NdPdScTe3 (neodymium palladium scandium telluride) (P21/m, no. 11) / r2SCAN+rVV10 / Te 5s-band center vs. EF (occupied states) -11.69 eV / Te 5p orbital occupancy per atom 4.5 / Te 5p-band center vs. EF (occupied states) -3.32 eV
V-Fe-Ru compound V4FeRu5 (P4/mmm, no. 123) / DFT-r2SCAN / unscreened plasma frequency 4.27 eV / Fermi velocity vF (rms) 3.25 ×10⁵ m/s / electrical resistivity times electron MFP 9.85 ×10⁻¹⁶ Ω m² / minimum unscreened plasma frequency 3.46 eV / max. plasma freq. 4.62 eV / resistivity scaling figure of merit ρλ for the best axis 8.38 ×10⁻¹⁶ Ω m²
Sr6FeN5 (P63/mcm) / DFT-r2SCAN / E above hull 19 meV per atom / crystal binding energy relative to isolated atoms 4.02 eV per atom / theoretical density 4.38 g/cm3
Mo3Se4S2 (P3m1, no. 156) / r2SCAN+rVV10 / computed volume deformation potential of the minimum direct band gap -1.28 eV / bulk modulus under hydrostatic loading 35.0 GPa
C9H9N3O6RbS2V (P-1, no. 2) / r2SCAN+rVV10 / volume per atom 12 Å3/atom
LuPd2Si (Pnma) / DFT-r2SCAN / ρλ product along the least favorable axis 43.4 ×10⁻¹⁶ Ω m²
BaSr5As4 (barium strontium arsenide) (C2/m, no. 12) / r2SCAN+rVV10 / rigidity modulus 17.7 GPa / E 45.4 GPa / Poisson ratio (ν) 0.28 / theoretical density 4.37 g/cm3 / bulk modulus under hydrostatic loading 31.7 GPa / elastic anisotropy (universal index) 3.0
C9H15ClN2O3 (P21, no. 4) / r2SCAN+rVV10 / VB1–VB2 splitting 0.26 eV
La-Co-Al compound La3Co2Al3 (C2/m, no. 12) / DFT-r2SCAN / La 5d orbital occupancy per atom 2.4 / La 5d-band center vs. EF (occupied states) -2.14 eV / La 4f orbital occupancy per atom 0.2 / La 4f-band center vs. EF (occupied states) -1.30 eV / Co 3d orbital occupancy per atom 8.0 / Co 3d-band center vs. EF (occupied states) -1.64 eV
KCoRhSe3 (potassium cobalt rhodium selenide) (P21/m, no. 11) / DFT-HSE06 / computed min. direct gap 1.94 eV
Ba2ScSnO6 (Fm-3m) / DFT-r2SCAN / volume-normalized absorption cross section of a small nanosphere in water (400–700 nm) 0.66 μm²/μm³ / volume-normalized absorption cross section of a small nanosphere in water (700–1350 nm) 7.4 μm²/μm³
Cs2AlU3O12 (cesium aluminum uranium oxide) (R-3m, no. 166) / DFT-r2SCAN / principal component of the electric field gradient at the cesium site 1.46 ×10²¹ V/m² / quadrupole asymmetry parameter for cesium 0.00 / Cs quadrupolar coupling constant CQ (absolute value) 0.121 MHz / highest NQR transition frequency for Cs 0.026 MHz / principal component of the electric field gradient at the aluminum site 0.30 ×10²¹ V/m² / quadrupole asymmetry parameter for aluminum 0.00